clean NiAl(110), I atom (bonded to Si; one of 3 alike) of intact adsorbed SiI4, θ = 1.08 nm⁻² | PBEsol ΔSCF on r2SCAN+rVV10 geometries (remark: its lab check passed, but had no case like this; at best metastable, as a reacted form is lower) | Fermi-referenced I 3d5/2 XPS binding energy calibrated to a single measured peak: 619.95 eV
clean Si(100)-p(2×2) with buckled dimers, I atom (bonded to Si of the surface; one of 2 alike) of reacted SiI4 (split into I2Si (on Si) and 2 × I (on Si)), θ = 0.85 nm⁻² | PBEsol ΔSCF on r2SCAN+rVV10 geometries (remark: its lab check passed, but had no case like this; other products may be lower) | I 3d5/2 BE (vs. E_vac of the adsorbate-free surface, one-point calibration to experiment): 624.46 eV
β-Si₃N₄ (0001) with surface densities of 6.0 nm⁻² for NH₂ and 6.0 nm⁻² for NH, I atom (bonded to Ti; accepting an H bond from N; one of 4 alike) of intact adsorbed TiI4, θ = 0.67 nm⁻² | HSE06 ΔSCF on r2SCAN+rVV10 geometries (remark: its lab check passed, but had no case like this; a bond of the surface opens) | I 3d5/2 BE (vs. E_vac of the adsorbate-free surface, one-point calibration to experiment): 622.58 eV
clean Cu(111), I atom (bonded to 3 Cu of the surface; one of 4 alike) of reacted GeI4 (split into GeI (on Cu) and 3 × I (on Cu)), θ = 1.14 nm⁻² | RPBE ΔSCF on r2SCAN+rVV10 geometries (remark: its lab check passed, but had no case like this; other products may be lower) | Fermi-referenced I 3d5/2 XPS binding energy calibrated to a single measured peak: 619.41 eV
bare, unpassivated (0001) surface of the α polymorph of Al₂O₃, I atom (bonded to Hf, and to Al of the surface; one of 3 alike) of intact adsorbed HfI4, θ = 0.73 nm⁻² | r2SCAN ΔSCF on r2SCAN+rVV10 geometries (remark: its lab check passed, but had no case like this; at best metastable, as a reacted form is lower) | I 3d5/2 BE (vs. E_vac of the adsorbate-free surface, one-point calibration to experiment): 624.92 eV
clean Ru(0001), I atom (bonded to 3 Ru of the surface) of reacted EtI (split into C2H5 (on Ru) and I (on Ru)), θ = 0.99 nm⁻² | PBEsol ΔSCF on r2SCAN+rVV10 geometries (remark: its lab check passed, but had no case like this; other products may be lower) | Fermi-referenced I 3d5/2 XPS binding energy calibrated to a single measured peak: 620.03 eV
a-HfO₂ (6.7 OH/nm²), I atom (bonded to Hf, and to Hf of the surface) of intact adsorbed HfI4, θ = 0.84 nm⁻² | PBEsol ΔSCF on r2SCAN+rVV10 geometries (remark: its lab check passed, but had no case like this; one small patch, and a learned potential made the glass) | I 3d5/2 BE (vs. E_vac of the adsorbate-free surface, one-point calibration to experiment): 623.59 eV
Mo(110), with half a layer of O in threefold hollows (2×1), I atom (bonded to Si) of intact adsorbed SiH2I2, coverage 0.89 per nm² | r2SCAN ΔSCF on r2SCAN+rVV10 geometries (remark: its lab check passed, but had no case like this; at best metastable, as a reacted form is lower) | Fermi-referenced I 3d5/2 XPS binding energy calibrated to a single measured peak: 620.53 eV
α-cristobalite SiO2(101) with 4.9 single silanols per nm², I atom (bonded to Ti; one of 4 alike) of intact adsorbed TiI4, coverage 0.61 per nm² | HSE06 ΔSCF on r2SCAN+rVV10 geometries (remark: its lab check passed, but had no case like this) | I 3d5/2 BE (vs. E_vac of the adsorbate-free surface, one-point calibration to experiment): 625.16 eV
clean RuAl(110), I atom (bonded to Hf, and to 2 Ru of the surface; one of 2 alike) of intact adsorbed HfI4, θ = 1.00 nm⁻² | RPBE ΔSCF on r2SCAN+rVV10 geometries (remark: its lab check passed, but had no case like this; partly dissociated, with a bond stretched by over 18%) | Fermi-referenced I 3d5/2 XPS binding energy calibrated to a single measured peak: 619.92 eV
clean Ir(111), I atom (bonded to Hf, and to Ir of the surface; one of 3 alike) of intact adsorbed HfI4, θ = 0.98 nm⁻² | PBEsol ΔSCF on r2SCAN+rVV10 geometries (remark: its lab check passed, but had no case like this; partly dissociated, with a bond stretched by over 18%; at best metastable, as a reacted form is lower) | Fermi-referenced I 3d5/2 XPS binding energy calibrated to a single measured peak: 619.61 eV
a-InGaZnO₄ (6.9 OH/nm²), I atom (bonded to Si; accepting an H bond from O) of intact adsorbed SiH2I2, θ = 0.86 nm⁻² | PBEsol ΔSCF on r2SCAN+rVV10 geometries (remark: its lab check passed, but had no case like this; one small patch, and a learned potential made the glass; the surface is metastable, as it has a lower form; at best metastable, as a reacted form is lower) | I 3d5/2 BE (vs. E_vac of the adsorbate-free surface, one-point calibration to experiment): 625.35 eV
gaseous silicon tetraiodide (SiI4), I atom (bonded to Si; one of 4 alike), in the isolated-molecule limit | PBEsol ΔSCF on r2SCAN+rVV10 geometries | I 3d5/2 core ionization energy (vacuum-level reference, calibrated using one measured peak): 626.51 eV | I 3d5/2 core-level shift with respect to H-bound I in gaseous HI: -1.05 eV